Calculated properties

According to HSE06, tetragonal intermetallic Zr4ZnGa in #97 has a density of states within about 0.4 eV of the Fermi level of 0.654 states/eV per atom.
According to r²SCAN+rVV10, paramontroseite VO2 in #62 (biaxially strained by -1.2% in the (010) plane) has a density of states within about 0.4 eV of the Fermi level of 0.398 states/eV per atom, a spin polarisation near the Fermi level of 99.88 %, a largest spin moment on one atom of 0.903 μB, an energy relative to the unstrained cell of 1.753 meV/atom and a mean in-plane stress, positive in tension of -2.381 GPa.
According to AM05, Au2Pb2BiSb in P-4m2 (remark: doubtful) has a density of states within about 0.4 eV of the Fermi level of 0.343 states/eV per atom.
According to LDA, Sr8RuPt3 in Pm-3m has a density of states within about 0.4 eV of the Fermi level of 0.704 states/eV per atom.
According to HSE06, tetragonal intermetallic BaZn in #123 has a density of states within about 0.4 eV of the Fermi level of 0.718 states/eV per atom.
At the r²SCAN level, tetragonal intermetallic RhCuAl4 in #124 shows a density of states within about 0.4 eV of the Fermi level of 0.352 states/eV per atom.
At the r²SCAN level, orthorhombic intermetallic La3ZnCd in #63 shows a density of states within about 0.4 eV of the Fermi level of 1.069 states/eV per atom, a highest zone-centre vibration of the computed cell of 128.9 cm⁻¹ and an energy of mixing from La3Zn2 and La3Cd2 in the I4/mmm structure of 18.09 meV/atom.
According to TM, Ca3As2P in P-62m has a density of states within about 0.4 eV of the Fermi level of 0.075 states/eV per atom.
At the r²SCAN level, monoclinic yttrium aluminum hafnium nitride YAlHfN2 in #12 shows a density of states within about 0.4 eV of the Fermi level of 0.386 states/eV per atom.
At the HSE06 level, InSb-IV in Cmcm (+1.2% uniaxial strain along [001]) shows a density of states within about 0.4 eV of the Fermi level of 0.307 states/eV per atom.
According to SCAN+rVV10, trigonal SnGeSi4 in #156 (+1.6% strain along [0001], no Poisson relaxation) has a density of states within about 0.4 eV of the Fermi level of 0.084 states/eV per atom.
According to LDA, orthorhombic intermetallic TaV3Nb2Ru2 in #69 has a density of states within about 0.4 eV of the Fermi level of 0.699 states/eV per atom.
At the optB88-vdW level, monoclinic Y4PSbBi2 in #10 shows a density of states within about 0.4 eV of the Fermi level of 0.193 states/eV per atom.
At the PBEsol level, trigonal InGa5PSb5 in #156 (at the lattice parameters of InGa5PAs5) shows a density of states within about 0.4 eV of the Fermi level of 0.101 states/eV per atom.
At the HSE06 level, orthorhombic Ca2RuIrGaSi in #25 shows a density of states within about 0.4 eV of the Fermi level of 0.224 states/eV per atom, a highest zone-centre vibration of the computed cell of 400.6 cm⁻¹ and an energy of mixing from Ca2Ir2GaSi and Ca2Ru2GaSi in the P4mm structure of -26.99 meV/atom.
At the N12 level, trigonal magnesium cadmium zinc selenide Mg2CdZn3Se6 in #156 shows a density of states within about 0.4 eV of the Fermi level of 0.220 states/eV per atom.
According to PBEsol, orthorhombic Pb3SiGe4 in #25 has a density of states within about 0.4 eV of the Fermi level of 0.220 states/eV per atom, a shear modulus (Hill average) of 19.45 GPa, a Young's modulus (Hill average) of 51.35 GPa, a highest zone-centre vibration of the computed cell of 334.7 cm⁻¹, an energy of mixing from Pb3Ge5 and Pb3Si5 in the Pmm2 structure of 4.022 meV/atom and a Poisson's ratio (Hill average) of 0.320.
According to PBEsol, perovskite LaNiO3 in #167 has a density of states within about 0.4 eV of the Fermi level of 0.390 states/eV per atom, a spin polarisation near the Fermi level of -11.41 % and a largest spin moment on one atom of 0.197 μB.
According to r²SCAN+SOC, monoclinic intermetallic In4Pb in #12 has a density of states within about 0.4 eV of the Fermi level of 0.444 states/eV per atom.
At the BEEF-vdW level, CaMgAu2Zn in F222 shows a density of states within about 0.4 eV of the Fermi level of 0.435 states/eV per atom.
At the r²SCAN+SOC level, tetragonal intermetallic La6InAgZn4 in #139 shows a density of states within about 0.4 eV of the Fermi level of 0.919 states/eV per atom.
According to optB86b-vdW, Fe2Ga2Ge in C2/m (remark: not the ground state) has a density of states within about 0.4 eV of the Fermi level of 0.830 states/eV per atom, a spin polarisation near the Fermi level of -58.85 % and a largest spin moment on one atom of 1.666 μB.
At the r²SCAN level, cubic intermetallic CrAu3 in #221 (remark: not the ground state) shows a density of states within about 0.4 eV of the Fermi level of 0.395 states/eV per atom, a highest zone-centre vibration of the computed cell of 172.7 cm⁻¹ and a largest spin moment on one atom of 4.074 μB.
According to HSE06+D3(BJ), trigonal zirconium tin platinum selenide ZrSnPt3Se10 in #156 (at 3 GPa) has a density of states within about 0.4 eV of the Fermi level of 0.088 states/eV per atom.
According to HSE06, tetragonal intermetallic Rh3AgGa2 in #123 has a density of states within about 0.4 eV of the Fermi level of 0.322 states/eV per atom.
According to r²SCAN+SOC, orthorhombic intermetallic Li3MgLa2Pd4 in #21 has a density of states within about 0.4 eV of the Fermi level of 0.399 states/eV per atom.
According to HSE06, monoclinic Ba2Rh2Si3Ge3 in #5 has a density of states within about 0.4 eV of the Fermi level of 0.345 states/eV per atom, a highest zone-centre vibration of the computed cell of 337.4 cm⁻¹ and an energy of mixing from BaRhGe3 and BaRhSi3 in the I4mm structure of -4.633 meV/atom.
At the optB86b-vdW level, Ta2Nb2S7Se in P3m1 shows a density of states within about 0.4 eV of the Fermi level of 0.512 states/eV per atom.
According to optPBE-vdW, tetragonal intermetallic Sr4Sc4In3Ga in #107 (+2% strain along [110], no Poisson relaxation) has a density of states within about 0.4 eV of the Fermi level of 0.811 states/eV per atom, an energy relative to the unstrained cell of 1.889 meV/atom and a uniaxial stress, positive in tension of 1.168 GPa.
At the optB88-vdW level, InB5P4As2 in P3m1 shows a density of states within about 0.4 eV of the Fermi level of 0.169 states/eV per atom.
At the r²SCAN+rVV10 level, cubic PbMoO3 shows a density of states within about 0.4 eV of the Fermi level of 0.443 states/eV per atom.
According to LDA (VWN), orthorhombic intermetallic PdCd in #51 (at the lattice parameters of PdAg) has a density of states within about 0.4 eV of the Fermi level of 0.284 states/eV per atom.